Calculated properties

Q: What does DFT-PBEsol give for AuIn₂AgSn (space group Amm2) (remark: doubtful)?
A: The DOS within ~0.4 eV of EF is 0.382 states/eV per atom.

Q: What does DFT-r2SCAN give for a neutral Ti vacancy in O3-NaTiO2 (space group R-3m) (28-atom cell) (remark: doubtful)?
A: The cell spin magnetic moment is 3.001 μ_B.